Simulation summary

orthorhombic HfNb₂Ga [Cmcm] by DFT (r2SCAN) => density of electronic states at εF 0.80 per eV per atom
orthorhombic FrHPo [Amm2] by r2SCAN+rVV10 => formation energy -0.58 eV/atom